Simulation summary

Ba2S2Se2Zr in I4/mmm / HSE06+SOC / undoped conductivity over relaxation time (600 K) 0.00039 ×10¹⁸ per Ω m s / undoped conductivity over relaxation time (900 K) 0.021 ×10¹⁸ per Ω m s